We ran r2SCAN+rVV10 on (2,4-dimethylpentadienyl)(ethylcyclopentadienyl)ruthenium adsorbed on amorphous SiO2 with 4.1 OH per nm² (1.45 nm² cell) (remark: not checked against measurements; one patch of a glass that a learned potential made; the slab has a lower form) and found that its adsorption energy of the intact molecule, negative when bound is -1.24 eV.